Calculated properties

| Crystal | System | Method | Remark | Reaction barrier with respect to the adsorbed reactant [eV] | Energy of the TS referenced to the separated reactants [eV] | Reverse activation energy from the adsorbed products [eV] | Highest overall barrier between any state and a later state, with the desorption step counted [eV] |
|---|---|---|---|---|---|---|---|
| fluorinated bixbyite In2O3(111), with 3.4 F per nm² | ligand transfer F* + BCl3 → Cl* + BFCl2, which hands Cl to a top In atom (originally bonded to 3 O and 3 F), 1.78 nm² cell | ωB97M-V//r²SCAN+rVV10 | r2SCAN+rVV10 missed its lab check on barriers; a higher saddle may lie on the way; a lower path may exist; the barrier may be largely the molecule's release from another site | 1.44 | -0.41 | 0.86 | 1.44 |